Calculated properties

According to PBEsol, an orthorhombic Ti₂ReSi(113) slab [Ama2] has a surface energy of 2.44 J/m². At the r2SCAN level, the (11-20) surface of theta-Ni2Si [P63/mmc] (no spin) shows a surface energy of 1.83 J/m². According to r2SCAN, the (100) surface of NaAl4Mo3Re4O27 [Pmc21] has a surface energy of 1.17 J/m². At the r2SCAN level, a cubic UB₁₂(100) slab [Fm3̄m] shows a surface energy of 3.06 J/m².